- aqueous cleavage of the Si-O bond of SiF2-O in the ring SiF2O(SiH2O) (a cluster model of strained SiO2) by water, in neat water with 3 additional explicit waters, associative route: PBE0-D3(BJ)/SMD//B3LYP-D4 (remark: this method missed its lab check; the change with temperature is unreliable; rough, as its top isn't a saddle) log10 of the Eyring rate per bond in s⁻¹ (80 °C, in pure water) 8.2, log10 of the Eyring rate per bond in s⁻¹ (160 °C, in pure water) 7.9
- interstitial Al in amorphous TiO₂, q = +3, mean over supercells: RPA on r²SCAN's orbitals (remark: not checked against measurements; a learned potential made the glass; from 1 of 3 cells) change from r2SCAN in the barrier to migrate 10 Å from its lowest site -0.09 eV